DFT results

PBE0-D3(BJ) gives the gas-phase reaction RhF5 → RhF4 + F (remark: not checked against measurements) a reaction enthalpy ΔrH at T = 298 K of 143.1 kJ mol⁻¹ and a ΔrS(298 K, 1 bar) of 130 J/(mol K).